DFT results

Within PBE, a neutral vacancy on the Cu sublattice (VCu) (site 4 of 4) in InCu7O4 (P2/m) (24-atom cell) is found to have an average outward displacement of the defect's nearest neighbors of 0.131 angstrom and a largest host-atom relaxation distance of 0.135 angstrom.